Q: What does PBE+U give for La2NiTiO6 (space group P4/mmm) (at 6 GPa)?
A: The net magnetic moment is 0.20 μB per atom.

Task: estimate the DFT (PBE) result for the iron cobalt nitride Fe2Co2N (space group P4/mmm, #123).
Answer: net magnetic moment 1.57 μB per atom

Q: What does WC give for the Co-Pt-Pd compound CoPtPd (space group P3m1, #156)?
A: The net magnetic moment is 0.85 μB per atom.

Q: What does DFT (r2SCAN) give for the lead vanadium hydride PbVH8 (space group Amm2, #38) (remark: not the ground state)?
A: The net magnetic moment is 0.28 μB per atom.

Task: estimate the DFT (PBEsol) result for the Mn-Fe-Pd compound MnFePd6 (space group Fm-3m, #225) (-1.5% biaxial strain in the (001) plane).
Answer: net magnetic moment 1.12 μB per atom

Q: What does DFT (PBE) give for FeCl3 (space group Pm-3m) (at 6 GPa)?
A: The net magnetic moment is 0.00 μB per atom.

Task: estimate the PBE+U result for KCo2Nb3O10 (space group P4/mmm).
Answer: net magnetic moment 0.38 μB per atom

Q: What does PBE+U give for the Li-Gd-Pb compound Li11Gd2Pb5 (space group P-3m1, #164)?
A: The net magnetic moment is 0.82 μB per atom.

Task: estimate the DFT (PBE) result for the manganese telluride MnTe (space group Fm-3m, #225) (+1% biaxial strain in the (111) plane) (remark: not the ground state).
Answer: net magnetic moment 2.14 μB per atom

Q: What does DFT (PBE) give for the cadmium cobalt oxide Cd2Co3O5 (space group I-4m2, #119)?
A: The net magnetic moment is 0.87 μB per atom.

Task: estimate the DFT (PBE) result for the Fe-Ni compound Fe3Ni2 (space group I4/mmm, #139).
Answer: net magnetic moment 1.88 μB per atom
Experiment gives Fe0.6Ni0.4 (alloy, Fm-3m) a saturation moment per atom of 1.82 μB.

Q: What does RPBE give for α-Cr2O3?
A: The net magnetic moment is 0.00 μB per atom.

Q: What does PBE+U give for the cadmium nickel chromium oxide Cd3NiCr8O16 (space group Cm, #8)?
A: The net magnetic moment is 0.07 μB per atom.

Task: estimate the DFT (PBEsol) result for an isolated sheet of CoCrS2Br2 (+1.6% biaxial strain in its plane).
Answer: net magnetic moment 0.50 μB per atom

Task: estimate the LAK result for the lanthanum iron aluminum oxide La2FeAlO6 (space group Fm-3m, #225) (at 12 GPa) (remark: doubtful: the run may have ended in a false, metastable or unconverged electronic or spin state).
Answer: net magnetic moment 0.10 μB per atom

Q: What does DFT (r2SCAN) give for SrCoCO2 (space group P4/mmm)?
A: The net magnetic moment is 0.13 μB per atom.